Computed values

gas-phase dissociative ionization e⁻ + Co(CO)2(NO)(CNMe) → Co(CO)2(NO) + CNMe⁺ + 2 e⁻, CNMe: methyl isocyanide by B2GP-PLYP-D3(BJ)//ωB97X-D3(BJ) (remark: not checked against measurements) → 0 K thermochemical limit for the reaction 13.08 eV
electron-induced ion-pair dissociation of gaseous IrCl(CO) into CO⁺ and IrCl⁻ by CCSD(T)//ωB97X-D3(BJ) (remark: not checked against measurements; a ground state's spin is unsure) → 0 K thermochemical limit for the reaction 14.54 eV
gas-phase PF3⁺ formation via e⁻ + Pt(PF3)2 → Pt(PF3) + PF3⁺ + 2e⁻ by r2SCAN-D4//ωB97X-D3(BJ) (remark: not checked against measurements) → 0 K thermochemical limit for the reaction 13.06 eV
gas-phase DEA pathway of GaCl2(AsH3) with GaCl2⁻ as the ionic fragment and AsH3 as the neutral fragment by PBE0-D3(BJ)//ωB97X-D3(BJ) (remark: not checked against measurements) → 0 K thermochemical limit for the reaction -2.57 eV
gas-phase dissociative ionization e⁻ + Rh(thd)(CO) → Rh(CO) + thd⁺ (rearranged) + 2 e⁻, thd: 2,2,6,6-tetramethyl-3,5-heptanedionato by r2SCAN-D4//ωB97X-D3(BJ) (remark: not checked against measurements) → 0 K thermochemical limit for the reaction 9.85 eV
the gas-phase ion-pair formation e⁻ + SiF3(NMe2) → SiF3⁻ + NMe2⁺ + e⁻ by PBE0-D3(BJ)//ωB97X-D3(BJ) (remark: not checked against measurements; a ground state's spin is unsure; the ion is taken intact, though it has a lower isomer) → 0 K thermochemical limit for the reaction 10.71 eV
gas-phase electron–GeH3Cl collision process yielding the GeH2Cl⁺ fragment ion, a neutral H atom and 2 free electrons by PBE0-D3(BJ)//ωB97X-D3(BJ) (remark: not checked against measurements) → 0 K thermochemical limit for the reaction 11.39 eV
gas-phase dissociative ionization e⁻ + HfCl3(NMe2) → HfCl2(NMe2) + Cl⁺ + 2 e⁻ by B2GP-PLYP-D3(BJ)//ωB97X-D3(BJ) (remark: not checked against measurements) → 0 K thermochemical limit for the reaction 18.22 eV